With hybrid DFT (HSE06), we obtain for chalcopyrite CdSiAs2 a valence band complexity factor Nv*K* from HSE06 of 1.0, a HSE06 hole effective mass along the lightest direction of 0.18 mₑ, a largest eigenvalue of the HSE06 hole effective mass tensor of 0.43 mₑ, a minimum vertical separation between the two highest valence bands near the VBM (HSE06) of 0.21 eV, an assured Nv*K* for holes (HSE06) of 1.0 and an assured hole DOS mass mdh calculated with the HSE06 hybrid functional of 0.29 mₑ. With DFT (r2SCAN), we obtain for intermetallic Mn2Al5 (P6_3/mmc) an E_f of -0.23 eV atom⁻¹. With r2SCAN+rVV10, we obtain for Zr5P2Te4 (R-3m) an interlayer slip barrier per unit area of 1.83 meV/Å² and a barrier height for layer gliding (at the higher-barrier gap where there are two) of 1.83 meV/Å². Calculations on the (011) surface of westerveldite (FeAs) with DFT (r2SCAN) yield a γ_surf of 1.09 J m⁻². Calculations on Co8InO16P3F4 (P1) with r2SCAN+U yield a volume per atom of 11.5 Å³/atom. Calculations on the (100) surface of Ag2GeSe2S (Cmc2_1) with r2SCAN+rVV10 yield a semilocal EA of 4.80 eV and an ionization potential (semilocal DFT) of 5.38 eV. With DFT (r2SCAN), we obtain for the (101) surface of tetragonal Cu2S (remark: may be polar) a γ_surf of 0.49 J m⁻². Calculations on Cr at infinite dilution in niobium gallium carbide Nb4GaC2 (Cmcm) with DFT (PBEsol) yield a ΔH_sol(Cr on Nb site) of 0.66 eV, a heat of solution of chromium on the niobium sublattice at the solubility limit of 0.66 eV and a relaxation volume of Cr on the Nb site of -5.4 Å3. With DFT (r2SCAN), we obtain for the (111) surface of intermetallic Li2InBi (Fm-3m) (remark: on (111), with the saddle 0.06 eV below the gas) an Ea(H2O(g) dissociative adsorption, r2SCAN) of 0.00 eV. Calculations on the (101) surface of InAsTe3 (P2_1/c) with DFT (r2SCAN) yield a γ_surf of 0.10 J m⁻². With DFT (r2SCAN), we obtain for MnCo3Ga4 (P4/mmm) a ρ_calc of 8.70 g/cc, a decomposition energy (negative if stable) of 39 meV atom⁻¹, a cohesive energy (E_coh) of 3.78 eV atom⁻¹ and an electronic DOS g(EF) of 0.36 per eV per atom. Calculations on the (113) surface of intermetallic YSc4Zr (Amm2) with DFT (r2SCAN) yield a γ_surf of 1.23 J m⁻². With r2SCAN+U, we obtain for Ba7PbW16O48 (C2/m) an E_f of -2.40 eV atom⁻¹. With r2SCAN+U, we obtain for Ni16GeSi15O48 (P1) a ρ_calc of 4.23 g/cc and a decomposition energy (negative if stable) of 27 meV atom⁻¹. Calculations on a neutral Nd vacancy in Nd11Ir4Tl9 (Cmmm) with DFT (r2SCAN) (remark: 4f moments left out) yield a M_tot(with vacancy) − M_tot(pristine) of 0.00 Bohr magnetons. Calculations on substitutional Cd on the Ag site (Cd_{Ag}) in Ag5GeO4 (P2_1/c) with a hydrogen-like model (on r2SCAN's band mass) (remark: a hydrogen-like estimate) yield a position of the defect's donor level below E_CBM of 0.04 eV and a deepest defect level measured from the nearest band edge of 0.04 eV.